First-principles data

* AlB2-type ZrB2 (space group P6/mmm): r²SCAN formation energy per atom -1.06 eV atom⁻¹ [experiment: formation enthalpy = -322.59 kJ/mol, or -1.1145 eV/atom (298 K)]
* Nb11Al4 (space group P2/m): r²SCAN K0 166 GPa
* AgCd2AlTe4 (space group I-42m, no. 121): r²SCAN+rVV10 elongation of the equilibrium crystal shape 1, flatness of the equilibrium crystal habit 1, dominant facet family's share of the equilibrium crystal shape (ECS) area 44 %, mean specific surface energy of the Wulff polyhedron 0.42 J m⁻², ΔEf (5 nm particle) -0.347 eV atom⁻¹, Wulff crystal sphericity 0.94
* MnNi3Ge2 (space group P21/m, no. 11): r²SCAN+rVV10 formation energy per atom -0.29 eV atom⁻¹
* K3Cr(O2)4 (potassium perchromate) (space group I-42m, no. 121): r²SCAN+U K0 40 GPa
* LaPd2O4 (space group I41/a): r²SCAN theoretical density 7.61 g cm⁻³, energy relative to the most stable decomposition products -33 meV per atom, cohesive energy Ec 5.12 eV atom⁻¹, DOS at EF 0.54 per eV per atom
* Cu2GeO3 (space group Cc, no. 9): r²SCAN theoretical density 5.52 g cm⁻³, energy relative to the most stable decomposition products 182 meV per atom, cohesive energy Ec 4.35 eV atom⁻¹
* Mg7WBe8Si16P32 (space group I-4): r²SCAN total magnetic moment per atom 0.00 Bohr magnetons per atom
* SrGaAlSe4 (space group P4/nbm, no. 125): r²SCAN+rVV10 theoretical density 4.48 g cm⁻³, energy relative to the most stable decomposition products 8 meV per atom, cohesive energy Ec 4.13 eV atom⁻¹
* MgCdSeS (space group Pmn21, no. 31): HSE06 computed energy gap 2.41 eV
* CaIn3 (space group Pm-3m, no. 221): r²SCAN+rVV10 theoretical density 6.35 g cm⁻³, energy relative to the most stable decomposition products 22 meV per atom, cohesive energy Ec 2.96 eV atom⁻¹, DOS at EF 0.39 per eV per atom
* TiRhSi (space group Pnma, no. 62), (013)-oriented surface: r²SCAN specific surface energy 2.30 J m⁻²